First-principles data

A neutral Se vacancy (site 2 of 7) in TaMo3Se7Te (P3m1) (36-atom cell) was studied in rVV10, where its D(E) averaged from about 0.4 eV below to about 0.4 eV above EF equals 0.202 states/eV per atom.

Within PBEsol, CuSbSn (P3m1, #156) is found to have a D(E) averaged from about 0.4 eV below to about 0.4 eV above EF of 0.455 states/eV per atom.

Within r2SCAN+SOC, AlO6Sr2Zr (Fm-3m, #225) is found to have a D(E) averaged from about 0.4 eV below to about 0.4 eV above EF of 0.475 states/eV per atom.

Within r2SCAN, iron-site manganese in Ba3Fe2NbO9 (P-3m1, #164) (sublattice concentration 1/4) is found to have a D(E) averaged from about 0.4 eV below to about 0.4 eV above EF of 0.092 states/eV per atom, a spin polarization ratio near the Fermi energy of 27.90 %, a net spin magnetic moment per cell of 17 μB and a largest atomic spin magnetic moment of 3.963 μB.

titanium nitride was studied in HSE12s, where its D(E) averaged from about 0.4 eV below to about 0.4 eV above EF equals 0.315 states/eV per atom.

Hafnium-site vanadium in CrHf2N6Zr3 (P-3m1, #164) (sublattice concentration 1/6) was studied in r2SCAN+rVV10, where its D(E) averaged from about 0.4 eV below to about 0.4 eV above EF equals 0.266 states/eV per atom, its spin polarization ratio near the Fermi energy equals -10.78 %, its net spin magnetic moment per cell equals 9.674 μB and its largest atomic spin magnetic moment equals 2.365 μB.

Within PBEsol, Al8Ge (I4/mmm, #139) (remark: doubtful) is found to have a D(E) averaged from about 0.4 eV below to about 0.4 eV above EF of 0.445 states/eV per atom.

Within BEEF-vdW, a neutral sulfur monovacancy (site 1 of 3) in Pt2S3Se5Ti2 (Pm, #6) (24-atom simulation cell) is found to have a D(E) averaged from about 0.4 eV below to about 0.4 eV above EF of 0.391 states/eV per atom.

Scandium-site tantalum in Mg2ScZn (I4/mmm, #139) (sublattice concentration 1/10) was studied in mBEEF, where its D(E) averaged from about 0.4 eV below to about 0.4 eV above EF equals 0.451 states/eV per atom.

Within r2SCAN+rVV10, Co substituting for Cu (site 2 of 3) in Ca2Cu4AlGe3 (C222) (1 in 12) is found to have a D(E) averaged from about 0.4 eV below to about 0.4 eV above EF of 0.390 states/eV per atom, a spin polarization ratio near the Fermi energy of -2.57 %, a net spin magnetic moment per cell of 1.461 μB and a largest atomic spin magnetic moment of 1.402 μB.

Cu2LaP2 (Fmmm, #69) was studied in r2SCAN, where its D(E) averaged from about 0.4 eV below to about 0.4 eV above EF equals 0.360 states/eV per atom.

Within r2SCAN, Mo4Ta3W (P4/mmm, #123) is found to have a D(E) averaged from about 0.4 eV below to about 0.4 eV above EF of 0.554 states/eV per atom.